DFT results

With r²SCAN+U, we obtain for triclinic Mn5Nb(PO4)6 (P1) a number of 2p electrons per oxygen atom in filled states of 5.1 and an oxygen 2p band centre (filled states only, valence band top at zero) of -3.88 eV. Calculations on tetragonal YNi2Al2 (I4/mmm) with r²SCAN yield a number of 4d electrons per yttrium atom in filled states of 2.1, an occupied Y 4d band centre relative to EF of -2.32 eV, a number of 3d electrons per nickel atom in filled states of 8.9, an occupied Ni 3d band centre relative to EF of -2.10 eV, a number of 3p electrons per aluminum atom in filled states of 2.4 and an occupied Al 3p band centre relative to EF of -2.84 eV. With r²SCAN, we obtain for monoclinic La3Sc7Ir4 (C2/m) a number of 5d electrons per iridium atom in filled states of 8.1 and an occupied Ir 5d band centre relative to EF of -2.72 eV. With r²SCAN, we obtain for monoclinic Ba2AlH7 (C2/c) a number of 5p electrons per barium atom in filled states of 6.0, a barium 5p band centre (filled states only, valence band top at zero) of -11.68 eV, a number of 3p electrons per aluminum atom in filled states of 2.2, an aluminum 3p band centre (filled states only, valence band top at zero) of -2.68 eV, a number of 1s electrons per hydrogen atom in filled states of 1.4 and a hydrogen 1s band centre (filled states only, valence band top at zero) of -1.77 eV. Calculations on CuSnVS4 (Imma) with r²SCAN yield a number of 3d electrons per copper atom in filled states of 9.7, an occupied Cu 3d band centre relative to EF of -1.87 eV, a number of 5s electrons per tin atom in filled states of 1.2, an occupied Sn 5s band centre relative to EF of -8.25 eV, a number of 5p electrons per tin atom in filled states of 1.9 and a number of 3d electrons per vanadium atom in filled states of 3.6. Calculations on orthorhombic LaCrOS2 (Pnma) with r²SCAN yield a number of 5d electrons per lanthanum atom in filled states of 1.3, a lanthanum 5d band centre (filled states only, valence band top at zero) of -3.55 eV, a number of 4f electrons per lanthanum atom in filled states of 0.2, a lanthanum 4f band centre (filled states only, valence band top at zero) of -2.66 eV, a number of 3d electrons per chromium atom in filled states of 4.4 and a chromium 3d band centre (filled states only, valence band top at zero) of -2.10 eV. With r²SCAN, we obtain for rhombohedral V2InC (R-3m) a number of 3d electrons per vanadium atom in filled states of 3.9, an occupied V 3d band centre relative to EF of -2.53 eV, a number of 5s electrons per indium atom in filled states of 1.1, an occupied In 5s band centre relative to EF of -6.22 eV, a number of 5p electrons per indium atom in filled states of 2.3 and an occupied In 5p band centre relative to EF of -3.73 eV. With r²SCAN, we obtain for monoclinic Y2NiIr2 (C2/c) a number of 4d electrons per yttrium atom in filled states of 2.0, an occupied Y 4d band centre relative to EF of -2.65 eV, a number of 3d electrons per nickel atom in filled states of 8.8, an occupied Ni 3d band centre relative to EF of -1.56 eV, a number of 5d electrons per iridium atom in filled states of 8.1 and an occupied Ir 5d band centre relative to EF of -2.77 eV. Calculations on trigonal SrAl2Ge2 (P-3m1) with r²SCAN yield a number of 3p electrons per aluminum atom in filled states of 1.9, an occupied Al 3p band centre relative to EF of -4.59 eV, a number of 4s electrons per germanium atom in filled states of 1.4, an occupied Ge 4s band centre relative to EF of -8.70 eV, a number of 4p electrons per germanium atom in filled states of 3.5 and an occupied Ge 4p band centre relative to EF of -2.76 eV. Calculations on tetragonal FePdO4 (I41md) with r²SCAN+U yield a number of 3d electrons per iron atom in filled states of 5.6, an occupied Fe 3d band centre relative to EF of -6.09 eV, a number of 4d electrons per palladium atom in filled states of 7.8, an occupied Pd 4d band centre relative to EF of -4.14 eV, a number of 2p electrons per oxygen atom in filled states of 4.9 and an occupied O 2p band centre relative to EF of -3.44 eV. Calculations on BiTa3O9 (P21/m) with r²SCAN yield a number of 6s electrons per bismuth atom in filled states of 1.9, a bismuth 6s band centre (filled states only, valence band top at zero) of -8.00 eV, a number of 6p electrons per bismuth atom in filled states of 1.1, a bismuth 6p band centre (filled states only, valence band top at zero) of -3.87 eV, a number of 5d electrons per tantalum atom in filled states of 2.3 and a tantalum 5d band centre (filled states only, valence band top at zero) of -3.86 eV. With r²SCAN, we obtain for monoclinic ZrTi5C6 (C2/m) a number of 4d electrons per zirconium atom in filled states of 2.9, a number of 3d electrons per titanium atom in filled states of 2.7, a number of 2p electrons per carbon atom in filled states of 3.3 and an occupied C 2p band centre relative to EF of -2.94 eV.